DFT results

Q: What does r²SCAN+rVV10//rev-vdW-DF2 give for adsorbed HCO on Ru(0001) bearing 0.6 preadsorbed 4-isopropyltoluene (p-cymene) molecules per nm² (1.59 nm² cell, cymene: p-cymene) (remark: the same calculation in rev-vdW-DF2 missed its lab check on clean surfaces; an adsorbed state may be short-lived)?
A: The formation energy E_f with respect to gaseous CH₄, H₂O and H₂ is 1.29 eV.

Q: What does rev-vdW-DF2 give for OH on the Si-terminated (110) surface of Mo₃Si precovered with 17.7 O/nm² (cell cross-section 1.35 nm^2) (remark: this method missed its lab check on clean surfaces; the surface itself rearranges; the layer rearranges into a lower form than its reference; the layer has a lower arrangement that the search missed; may include a further rebuilding of the surface)?
A: The formation energy relative to H₂O(g) and H₂(g) is -2.57 eV and the coverage-induced change in adsorption energy from the clean surface (positive if weaker) is -1.78 eV.

Task: estimate the RPBE//rev-vdW-DF2 result for Ni(CH3CH(CH2)NCHCHNCH(CH3)CH3)(iPr-dad) adsorbed on Al-terminated NiAl(100) (iPr-dad: 1,4-diisopropyl-1,4-diazabutadiene) (remark: the same calculation in rev-vdW-DF2 missed its lab check).
Answer: E_f (vs. Ni(s), CH₄(g), NH₃(g), H₂(g)) 16.58 eV

Q: What does HSE06+D3(BJ) give for S_O near the amorphous HfO₂/WS₂ monolayer heterointerface (3.0 Å into the amorphous HfO2 from interface 1, at a site bonded to 3 Hf, Fermi level at the VBM of monolayer WS2, against orthorhombic S8 and O2 molecules) (remark: one site in one model; not checked against measurements)?
A: The E_f (q = 0) is 3.91 eV.

Task: estimate the rev-vdW-DF2 result for COH adsorbed on Ir(100) (remark: this method missed its lab check).
Answer: formation energy E_f with respect to gaseous CH₄, H₂O and H₂ 0.71 eV

Task: estimate the rev-vdW-DF2 result for CH2C(O)CHC(CH2)O adsorbed on Al/Ru-terminated RuAl(110) (remark: this method missed its lab check).
Answer: formation energy E_f with respect to gaseous CH₄, H₂O and H₂ 4.33 eV

Task: estimate the optB88-vdW//rev-vdW-DF2 result for SiF₂I* on tetragonal MoSi₂(110) (Mo/Si termination) (remark: the same calculation in rev-vdW-DF2 missed its lab check).
Answer: formation energy with HF(g), SiH₄(g), HI(g) and H₂(g) as reference species -5.24 eV

Q: What does optB88-vdW//rev-vdW-DF2 give for cyclo[CCCHCHCH] adsorbed on Si-terminated PtSi(011) (axes b < a < c) precovered with 12.7 Pt per nm² (cell cross-section 1.58 nm^2) (remark: the same calculation in rev-vdW-DF2 missed its lab check on clean surfaces; the surface itself rearranges; the layer rearranges into a lower form than its reference; the layer is metastable)?
A: The formation energy relative to CH₄(g) and H₂(g) is 6.50 eV and the coverage-induced change in adsorption energy from the clean surface (positive if weaker) is 0.51 eV.